{"compound": "B diffusion toward the surface at the Si-terminated (011) face of RhSi in the MnP-type structure", "system": "axis setting b < a < c, 1.3 B atoms nm⁻², from the most stable site in the 2.15–4.3 Å depth window to that in the 0–2.15 Å window", "method": "r2SCAN+rVV10 + harmonic transition-state theory on rescaled rev-vdW-DF2 geometries and vibrations", "remark": "not checked against measurements", "log₁₀[k(200 °C)/s⁻¹]": 0.4, "log₁₀[k(300 °C)/s⁻¹]": 2.6, "log₁₀[k(400 °C)/s⁻¹]": 4.1}
{"compound": "GeSe in the amorphous state", "system": "reaction Ge-Ge + HF → Ge-F + H-Ge of one molecule with one Ge-Ge bond, at a 2.5 Å bond chosen as representative, where the Ge under attack is bound to 2 Se and 2 Ge and the departing Ge to 2 Se and 2 Ge, the latter's back bonds at 92°, 99° and 144° to the bond", "method": "transition-state theory on r2SCAN+rVV10", "remark": "not checked against measurements; a learned potential made the glass; may be several orders of magnitude too high; no tunnelling or back reaction", "log₁₀ of the elementary-step rate constant in s⁻¹ once the molecule has reached the bond, at 25 °C": -20.4, "decadic logarithm of the rate in s⁻¹, normalised per bond, with the dissolved molecules in equilibrium with 1 bar of gas at 25 °C": -20.4}
{"compound": "out-diffusion of F at the ε-TaN(10-11) surface terminated by N", "system": "fluorine at 1.2 atoms per nm², moving from its lowest energy minimum at depths of 2.15 to 4.3 Å to its lowest at depths up to 2.15 Å", "method": "rev-vdW-DF2 + harmonic transition-state theory", "remark": "not checked against measurements; the saddle leads to a state with a displaced host atom", "log₁₀[k(200 °C)/s⁻¹]": -15.3, "log₁₀[k(300 °C)/s⁻¹]": -10.3, "log₁₀[k(400 °C)/s⁻¹]": -6.8}
{"compound": "O diffusion into the Si/Ti-terminated Ti5Si3(0001) surface", "system": "weakest-bound atom of a 4.2 atoms/nm² O adlayer (2 per supercell), from its preferred adsorption site to its preferred subsurface site in the top 2.15 Å, others still adsorbed", "method": "BEEF-vdW + harmonic transition-state theory on rescaled rev-vdW-DF2 geometries and vibrations", "remark": "not checked against measurements; the saddle leads to a state with another adatom moved", "log₁₀[k(200 °C)/s⁻¹]": -0.3, "log₁₀[k(300 °C)/s⁻¹]": 2.0, "log₁₀[k(400 °C)/s⁻¹]": 3.6}
{"compound": "Al2SiO5 in the amorphous state", "system": "reaction Al-O + NH3 → Al-NH2 + H-O of one molecule with one Al-O bond, one scissile bond of 1.7 Å selected for a low-lying transition state, with 4 O around the target Al and 2 Al around the leaving O, whose other bond is at 126° to it", "method": "transition-state theory on r2SCAN+rVV10", "remark": "not checked against measurements; a learned potential made the glass; other bonds change too; may be several orders of magnitude too high; the search is unsure in glasses with a metal; includes the molecule's move from another atom, where it may react more easily; the attacked bond doesn't fully break; no tunnelling or back reaction", "log₁₀ of the elementary-step rate constant in s⁻¹ once the molecule has reached the bond, at 25 °C": 2.8}
{"compound": "outward diffusion of O at the W(100) surface", "system": "1.2 O atoms/nm², from its most stable site up to 2.15 Å deep to that on the surface", "method": "RPBE + harmonic transition-state theory on rescaled rev-vdW-DF2 geometries and vibrations", "remark": "the same calculation in rev-vdW-DF2 missed its lab check", "log₁₀[k(200 °C)/s⁻¹]": 6.2, "log₁₀[k(300 °C)/s⁻¹]": 7.3, "log₁₀[k(400 °C)/s⁻¹]": 8.0}
{"compound": "H migration toward the surface in a ferromagnetic Ni(111) slab", "system": "the weakest-bound atom of a 10.5 H atoms/nm² adlayer (5 per cell), others kept on the surface, from its most stable site 2.15–4.3 Å deep to its most stable site within 2.15 Å below the surface, tunnelling neglected", "method": "rev-vdW-DF2 + harmonic transition-state theory", "remark": "not checked against measurements", "log₁₀[k(200 °C)/s⁻¹]": 7.7, "log₁₀[k(300 °C)/s⁻¹]": 8.6, "log₁₀[k(400 °C)/s⁻¹]": 9.2}
{"compound": "Cl diffusing outward at the Al-terminated γ-phase TiAl(110) surface", "system": "indices of the four-atom cell, 1.5 Cl atoms/nm², from its most stable site 2.15 to 5 Å deep to that up to 2.15 Å deep", "method": "rev-vdW-DF2 + harmonic transition-state theory", "remark": "not checked against measurements; metastable, as a structure with a displaced host atom lies lower; the saddle leads to a state with a displaced host atom", "log₁₀[k(200 °C)/s⁻¹]": -3.1, "log₁₀[k(300 °C)/s⁻¹]": -0.3, "log₁₀[k(400 °C)/s⁻¹]": 1.7}
{"compound": "outward diffusion of H at the Rh(100) surface", "system": "the most weakly bound atom of an adsorbed layer of 10.4 H atoms/nm² (6 per cell), with the others left on the surface, from its most stable site 2.15 to 4.3 Å deep to that up to 2.15 Å deep, no tunneling", "method": "RPBE + harmonic transition-state theory on rescaled rev-vdW-DF2 geometries and vibrations", "remark": "not checked against measurements; the saddle leads to a state with another adatom moved", "log₁₀[k(200 °C)/s⁻¹]": 7.5, "log₁₀[k(300 °C)/s⁻¹]": 8.4, "log₁₀[k(400 °C)/s⁻¹]": 9.0}
{"compound": "GeS2 in the amorphous state", "system": "reaction Ge-S + HBr → Ge-Br + H-S of one molecule with one Ge-S bond, at a typical Ge–S–Ge linkage of 98°, breaking bond 2.21 Å, target Ge bonded to 4 S, leaving S to 2 Ge", "method": "transition-state theory on r2SCAN+rVV10", "remark": "not checked against measurements; a learned potential made the glass; may be several orders of magnitude too high; leaves out any barrier to the bond's final parting; no tunnelling or back reaction", "log₁₀ of the elementary-step rate constant in s⁻¹ once the molecule has reached the bond, at 25 °C": 1.1, "decadic logarithm of the rate in s⁻¹, normalised per bond, with the dissolved molecules in equilibrium with 1 bar of gas at 25 °C": -13.7}
{"compound": "outward hopping of O atoms at the TiSi(210) surface with Si/Ti termination", "system": "axes b < c < a, 1.0 O atoms/nm², from its most stable site 2.15 to 4.3 Å deep to that up to 2.15 Å deep", "method": "RPBE + harmonic transition-state theory on rescaled rev-vdW-DF2 geometries and vibrations", "remark": "not checked against measurements", "log₁₀[k(200 °C)/s⁻¹]": 9.5, "log₁₀[k(300 °C)/s⁻¹]": 10.1, "log₁₀[k(400 °C)/s⁻¹]": 10.5}
{"compound": "gas-phase reaction Al(CH3)Br2 → AlBr + CH3Br", "method": "transition-state theory on ωB97M(2)//PBE0-D3(BJ) with Lindemann falloff", "remark": "the same calculation in ωB97M-V missed its lab check on main-group rates; the program warned about an electronic state", "log10 of the first-order rate constant in s⁻¹ at 300 °C under 100 Pa of N2": -25.0}
{"compound": "outward hopping of N atoms at the NiAl(110) surface with Al/Ni termination", "system": "subsurface (up to 2.15 Å deep) → surface, most stable site of each, for the weakest-bound N at 5.7 atoms/nm² (4/cell), others still adsorbed", "method": "r2SCAN+rVV10 + harmonic transition-state theory on rescaled rev-vdW-DF2 geometries and vibrations", "remark": "not checked against measurements", "log₁₀[k(200 °C)/s⁻¹]": 2.8, "log₁₀[k(300 °C)/s⁻¹]": 4.6, "log₁₀[k(400 °C)/s⁻¹]": 5.8}
{"compound": "H out-diffusion at Si-terminated PtSi(011)", "system": "axes b < a < c, the most weakly bound atom of an adsorbed layer of 10.1 H atoms/nm² (8 per cell), with the others left on the surface, from its most stable site up to 2.37 Å deep to that on the surface, no tunneling", "method": "rev-vdW-DF2 + harmonic transition-state theory", "remark": "not checked against measurements", "log₁₀[k(200 °C)/s⁻¹]": 10.4, "log₁₀[k(300 °C)/s⁻¹]": 10.8, "log₁₀[k(400 °C)/s⁻¹]": 11.1}
{"compound": "HfSiO4 in the amorphous state", "system": "reaction Si-O + HBr → Si-Br + H-O of one molecule with one Si-O bond, for cleavage of one 1.6 Å bond chosen for its low transition- and final-state energies, with attack on Si bound to 4 O and the leaving O bridging 2 Si at 130°", "method": "transition-state theory on r2SCAN+rVV10", "remark": "not checked against measurements; a learned potential made the glass; other bonds change too; the search is unsure in glasses with a metal; the highest of 2 saddles; includes the molecule's move from another atom, where it may react more easily; the attacked bond doesn't fully break; a higher saddle may lie on the way; no tunnelling or back reaction", "log₁₀ of the elementary-step rate constant in s⁻¹ once the molecule has reached the bond, at 400 °C": 11.3, "log₁₀ of the elementary-step rate constant in s⁻¹ once the molecule has reached the bond, at 900 °C": 11.9}
{"compound": "outward diffusion of B at the Si-terminated NiSi2(111) surface", "system": "2.0 B atoms/nm², from its most stable site up to 2.58 Å deep to that on the surface", "method": "rev-vdW-DF2 + harmonic transition-state theory", "remark": "not checked against measurements; a host atom moved far off its site; metastable, as a structure with a displaced host atom lies lower; a lower route may have been missed; a lower minimum on the inner side makes the barrier from there higher; rough, as the saddle is mainly a motion of other atoms; the saddle leads to a state with a displaced host atom", "log₁₀[k(200 °C)/s⁻¹]": 9.5, "log₁₀[k(300 °C)/s⁻¹]": 10.2, "log₁₀[k(400 °C)/s⁻¹]": 10.6}